Calculated properties

Within DFT-HSE06, an O vacancy in a stack of monoclinic HfO2(010) between Mo(110) electrodes (9.6 Å from the electrode's outer plane at interface 2, in the monoclinic HfO2, at a site bonded to 3 Hf, 9.4×10¹³ per cm²) (remark: one site in one model; not checked against measurements) is found to have a formation energy at the electrode's Fermi level (against O2 molecules) of 6.57 eV, a scavenging energy to move this site's O into the electrode (negative if favourable) (between the electrode's inner atoms) of 6.09 eV and an energy to move this site's O to the nearer interface (negative if favourable) of 1.85 eV.
Within DFT-r2SCAN, N on O's site in a stack of amorphous Al$_{2}$O$_{3}$ between Mo(110) electrodes with 6.2 more O per nm² (1.0 Å from the electrode's outer plane at interface 1, at a site bonded to 1 Al + 3 Mo, 8.9×10¹³ per cm²) (remark: one site in one model; the defect moves or rebonds away from this site; includes a wider rearrangement of the stack; not checked against measurements) is found to have a formation energy at the electrode's Fermi level (against N2 molecules and O2 molecules) of 2.16 eV.
O interstitial in a TiN(111)/monoclinic HfO$_{2}$(001)/TiN(111) stack (0.9 Å from the electrode's outer plane at interface 1, 6.3×10¹³ per cm²) was studied in DFT-PBEsol (remark: one site in one model; not checked against measurements), where its formation energy at the electrode's Fermi level (against O2 molecules) equals -5.13 eV.
Within DFT-HSE06, interstitial B in a stack of monoclinic HfO2(001) between Ti3AlC(001) electrodes (in the electrode's outer plane at interface 1, 7.5×10¹³ per cm²) (remark: one site in one model; run without spin; not checked against measurements) is found to have a formation energy at the electrode's Fermi level (against α-rhombohedral B) of -1.13 eV.
Within DFT-PBEsol, interstitial O in a stack of amorphous Al2O3 between TaN(001) electrodes with 4.8 more O per nm² (3.3 Å inside the electrode from interface 1, 8.0×10¹³ per cm²) (remark: one site in one model; not checked against measurements) is found to have a formation energy at the electrode's Fermi level (against O2 molecules) of -0.24 eV.
substitutional H at the O site in an amorphous Al$_{2}$O$_{3}$ stack between TiN(001) electrodes (1.9 Å from the electrode's outer plane at interface 1, at a site bonded to 3 Al + 1 Ti, 8.6×10¹³ per cm²) was studied in LAK (remark: one site in one model; includes another atom's leaving its site; includes a wider rearrangement of the stack; not checked against measurements), where its formation energy at the electrode's Fermi level (against H2 molecules and O2 molecules) equals 6.25 eV.
an O vacancy in a stack of amorphous HfO2 between TaN(001) electrodes with 4.8 more O per nm² (6.1 Å from the electrode's outer plane at interface 2, in the amorphous HfO2, at a site bonded to 3 Hf, 8.0×10¹³ per cm²) was studied in DFT-HSE06 (remark: one site in one model; includes a wider rearrangement of the stack; a lone defect's would differ; not checked against measurements), where its formation energy at the electrode's Fermi level (against O2 molecules) equals 5.05 eV, its scavenging energy to move this site's O into the electrode (negative if favourable) (in a vacancy of N that the electrode already has) equals 3.51 eV and its energy to move this site's O to the nearer interface (negative if favourable) equals 2.52 eV.
O on N's site in a stack of orthorhombic Hf0.5Zr0.5O2 between TiN(111) electrodes with 5.6 more O per nm² (1.1 Å inside the electrode from interface 1, at a site bonded to 6 Ti, 6.3×10¹³ per cm²) was studied in LAK (remark: one site in one model; not checked against measurements), where its formation energy at the electrode's Fermi level (against O2 molecules and N2 molecules) equals -1.29 eV.
Within DFT-HSE06, an oxygen vacancy in an O-excess (5.6 nm⁻²) stack of monoclinic HfO$_{2}$(010) between W(110) electrodes (7.3 Å from the electrode's outer plane at interface 2, in the monoclinic HfO2, at a site bonded to 3 Hf, 9.4×10¹³ per cm²) (remark: one site in one model; not checked against measurements) is found to have a formation energy at the electrode's Fermi level (against O2 molecules) of 6.42 eV, a scavenging energy to move this site's O into the electrode (negative if favourable) (between the electrode's inner atoms) of 6.98 eV and an energy to move this site's O to the nearer interface (negative if favourable) of 2.76 eV.
Within DFT-HSE06, Al on W's site in a stack of orthorhombic Hf0.5Zr0.5O2 between W(001) electrodes (in the electrode's outer plane at interface 1, at a site bonded to 2 Hf + 8 W, 7.5×10¹³ per cm²) (remark: one site in one model; a hybrid's energy for a metal is a doubtful reference; not checked against measurements) is found to have a formation energy at the electrode's Fermi level (against fcc Al and bcc W) of -1.13 eV.
N substituting for O in a TiN(001)/monoclinic ZrO$_{2}$(010)/TiN(001) stack carrying 5.5 extra O atoms per nm² (10.0 Å from the electrode's outer plane at interface 1, in the monoclinic ZrO2, at a site bonded to 3 Zr, 9.2×10¹³ per cm²) was studied in DFT-HSE06 (remark: one site in one model; not checked against measurements), where its formation energy at the electrode's Fermi level (against N2 molecules and O2 molecules) equals 4.05 eV.
F on O's site in a stack of amorphous SiO$_{2}$ between Ru(0001) electrodes with 1.1 more O per nm² (4.6 Å from the electrode's outer plane at interface 1, in the amorphous SiO2, at a site bonded to 2 Si, 10.5×10¹³ per cm²) was studied in DFT-HSE06 (remark: one site in one model; includes a wider rearrangement of the stack; includes a false magnetism of the electrode; far spins add noise; not checked against measurements), where its formation energy at the electrode's Fermi level (against F2 molecules and O2 molecules) equals 1.71 eV.